Calculated properties

1. Fe2Pd6Al (space group Fmmm): DFT-r2SCAN electric field gradient Vzz at Fe 2.66 ×10²¹ V/m², iron electric field gradient (EFG) asymmetry parameter 0.20, electric field gradient Vzz at Al 0.02 ×10²¹ V/m²